| crystal | symmetry | case | functional | remark | result |
|---|---|---|---|---|---|
| silver magnesium scandium fluoride (Ag$_{2}$MgScF$_{7}$) | #44 | - | DFT-r2SCAN | - | total magnetic moment per atom 0.0 μ_B/atom |
| AgRhS2 | P21/m | - | DFT-r2SCAN | - | atomic volume 19 Å^3/atom |
| rubidium iridium hydride (Rb$_{3}$Ir$_{2}$H$_{9}$) | #194 | - | the RPA on a reaction (on r2SCAN's orbitals) | - | average energy to remove all H$_{2}$ in the random phase approximation 0.94 eV per molecule |
| rhodium arsenide (Rh$_{2}$As) | #225 | (1 0 0) face | DFT-r2SCAN | - | γ$_{surf}$ 1.8 J/m2 |
| palladium indium oxide (Pd$_{2}$InO$_{4}$) | #88 | (1 1 0) face | r2SCAN+rVV10 | - | γ$_{surf}$ 1.9 J/m2 |
| BaRh2Cu | R-3m | - | DFT-r2SCAN | - | atomic volume 19 Å^3/atom |
| Ge2 Te3 | #5 | - | DFT-r2SCAN | - | shear modulus G 7 GPa; Young's modulus E 17 GPa |
| scandium manganese gallium germanide (Sc$_{2}$Mn$_{12}$GaGe$_{11}$) | #187 | - | DFT-r2SCAN | - | B$_{0}$ 135 GPa |
| titanium aluminum carbide (Ti$_{3}$AlC$_{4}$) | #221 | - | the RPA on formation and cohesion (on r2SCAN's orbitals) | - | E$_{coh}$ (RPA) 6.19 eV/atom |
| B6 Hf1 O18 Sr7 | #148 | - | the RPA on formation and cohesion (on r2SCAN's orbitals) | - | E$_{coh}$ (RPA) 6.13 eV/atom; RPA formation energy -3.17 eV/atom |
| CaCoF5 | C2/c | - | r2SCAN+U | - | shear modulus G 32 GPa; Young's modulus E 84 GPa |
| Cu1 Gd2 O14 S2 Te2 | #2 | - | r2SCAN+U | the magnetic order is undecided | total magnetic moment per atom 0.7 μ_B/atom |